The (112̄0) surface plane of GaAl₂BP₄ (P3m1) (9.2 Å thick film) was studied in SevenNet-l3i5 (machine-learned potential), where its E_surf equals 0.41 J/m2.

The (101) surface plane of Au₂Zn₂In (I4/mmm) (10.7 Å thick film) was studied in optB88-vdW (remark: doubtful: it includes the strain energy of another functional's geometry), where its E_surf equals 0.92 J/m2.

The (0001) surface plane of hexagonal YH₃O₃ (P6₃/m) (5.2 Å thick film) was studied in PET-OMAD-S+D3(BJ) (machine-learned potential), where its E_surf equals 1.00 J/m2.

The (100) surface plane of CaAuZn₃ (I4mm) (4.1 Å thick film) was studied in PET-OMat-S (machine-learned potential), where its E_surf equals 0.73 J/m2.

The (100) surface plane of Na₄InBr₅ (I4/m) (4.8 Å thick film) was studied in PBEsol, where its E_surf equals 0.20 J/m2.

Within GAM, the (010) surface plane of NaLiTe (Pnma) (6.8 Å thick film) is found to have an E_surf of 0.32 J/m2.

Within r2SCAN, the (110) surface plane of Ti₅Ru₄Cu (P4/m) (14.4 Å thick film) (remark: doubtful: the cells may differ in a second way, such as a distortion that only some of them made, so their differences needn't come from the stated change) is found to have an E_surf of 2.90 J/m2.

Within PBEsol, the (110) surface of ScTaRuFe (F-43m) (6.6 Å film) is found to have an E_surf of 2.54 J/m2.

The (100) surface of InGa4As2Sb3 (I-4m2) (4.3 Å film) was studied in HSE06 (remark: doubtful: it includes the strain energy of another functional's geometry), where its E_surf equals 0.41 J/m2.

Within HSE06, the (010) surface plane of MgLu₂TiO₆ (P2₁/c) (11.1 Å thick film) is found to have an E_surf of 1.36 J/m2.

The (010) surface plane of La₃Ni₄Si₂ (C2/m) (4.0 Å thick film) was studied in r²SCAN+rVV10, where its E_surf equals 1.45 J/m2.

The (010) surface of TiVO4 (P21/m) (11.0 Å film) was studied in mBEEF (remark: doubtful: it includes the strain energy of another functional's geometry), where its E_surf equals 0.41 J/m2.

The (100) surface of Ag2ZnSiO4 (I-4) (12.4 Å film) was studied in LDA (remark: doubtful: it includes the strain energy of another functional's geometry), where its E_surf equals 1.10 J/m2.

Within optPBE-vdW, the (100) surface of CrCoPt2 (I4/mmm) (5.6 Å film) (remark: not the ground state) is found to have an E_surf of 2.35 J/m2.

The (001) surface plane of IrInO₄ (P2/c) (5.3 Å thick film) was studied in SevenNet-l3i5 (machine-learned potential), where its E_surf equals 0.99 J/m2.

The (112̄0) surface plane of CoPt₃Cu₃ (R3m) (5.3 Å thick film) was studied in MACE-MPA-0 (machine-learned potential), where its E_surf equals 1.76 J/m2.

Within r2SCAN, the (110) surface plane of MnFe₃Ni (I4mm) (3.9 Å thick film) (remark: doubtful) is found to have an E_surf of 2.01 J/m2.

The (110) surface plane of ScAuZnAl (F4̄3m) (6.8 Å thick film) was studied in optB88-vdW (remark: doubtful: it includes the strain energy of another functional's geometry), where its E_surf equals 1.16 J/m2.

The (112̄0) surface plane of TaNbN₂ (P6̄m2) (7.3 Å thick film) was studied in r2SCAN, where its E_surf equals 3.29 J/m2.

Within EAM (force field), the (112̄0) surface plane of NiAgAl₃ (R3m) (7.1 Å thick film) is found to have an E_surf of 1.15 J/m2.

Within PBEsol, the (110) surface plane of Mg₃Au₂In (Pmc2₁) (4.0 Å thick film) is found to have an E_surf of 0.89 J/m2.

Within r2SCAN, the (100) surface plane of CaGa₂Al₂ (P4/nmm) (6.4 Å thick film) is found to have an E_surf of 0.88 J/m2.

The (010) surface plane of Y₂Zr₂O₇ (yttrium zirconate) (C2/m) (14.1 Å thick film) was studied in PET-OMAD-S+D3(BJ) (machine-learned potential), where its E_surf equals 1.52 J/m2.

The (112̄0) surface plane of Ba₂AuP (R3̄m) (13.9 Å thick film) was studied in WC (remark: doubtful: it includes the strain energy of another functional's geometry), where its E_surf equals 0.57 J/m2.

The (010) surface plane of monoclinic europium(II) iodide (8.1 Å thick film) was studied in r2SCAN (remark: doubtful: it includes the strain energy of another functional's geometry), where its E_surf equals 0.34 J/m2.

Within r2SCAN, the (100) surface plane of Nb₂Co₂In (P4/mbm) (14.0 Å thick film) is found to have an E_surf of 2.26 J/m2.

The (100) surface plane of Fe₈Al₂Si (C2/m) (5.0 Å thick film) was studied in HSE06 (remark: doubtful: it includes the strain energy of another functional's geometry), where its E_surf equals 1.59 J/m2.

Within r2SCAN, the (101̄0) surface plane of CuPtF₆ (R3̄) (5.8 Å thick film) is found to have an E_surf of 0.68 J/m2.

The (110) surface plane of Al₂SiTe (I4̄2d) (18.9 Å thick film) was studied in HISS (remark: doubtful: it includes the strain energy of another functional's geometry), where its E_surf equals 0.78 J/m2.

The (101̄0) surface plane of AuAg₅ (P6̄2m) (4.3 Å thick film) was studied in PBEsol, where its E_surf equals 1.16 J/m2.

The (10-10) surface of Sc3RhPd2Ga3 (P-62m) (12.6 Å film) was studied in BEEF-vdW (remark: doubtful: it includes the strain energy of another functional's geometry), where its E_surf equals 1.50 J/m2.

The (001) surface of Sc2Zr3C4 (C2/m) (14.1 Å film) was studied in vdW-DF3-opt2 (remark: doubtful: it includes the strain energy of another functional's geometry), where its E_surf equals 1.59 J/m2.